{"formula": "NbV2C", "sg": "Cmcm", "case": "(010) surface, 8.8 Å film", "xc": "PET-OMAD-S (machine-learned potential)", "γ_surf [J/m^2]": 2.6}
{"formula": "MgYCuP₂", "sg": "No. 156", "case": "(112̄0) surface plane, 16.0 Å thick", "xc": "rMS-RPBEl", "remark": "doubtful: it includes the strain energy of another functional's geometry", "γ_surf [J/m^2]": 1.0}
{"formula": "MgCdS2", "sg": "Pmmn", "case": "(010) surface, 10.6 Å film", "xc": "GGA-PBEsol", "γ_surf [J/m^2]": 0.4}
{"formula": "Ti₃Mo₅", "sg": "No. 12", "case": "(010) surface plane, 6.7 Å thick", "xc": "r2SCAN+D3(BJ)-ATM", "γ_surf [J/m^2]": 2.8}
{"formula": "Co₂Pd₂Ni₃", "sg": "No. 160", "case": "(112̄0) surface plane, 5.1 Å thick", "xc": "GGA-PBEsol", "γ_surf [J/m^2]": 2.2}
{"formula": "Rb₂ZnGe", "sg": "No. 63", "case": "(010) surface plane, 15.7 Å thick", "xc": "vdW-DF2", "remark": "doubtful: it includes the strain energy of another functional's geometry", "γ_surf [J/m^2]": 0.5}
{"formula": "TbSeO₃Cl", "sg": "No. 62", "case": "(010) surface plane, 3.5 Å thick", "xc": "r²SCAN", "γ_surf [J/m^2]": 0.5}
{"formula": "Y₂Pd₆B", "sg": "No. 166", "case": "(0001) surface plane, 13.9 Å thick", "xc": "r²SCAN", "γ_surf [J/m^2]": 1.4}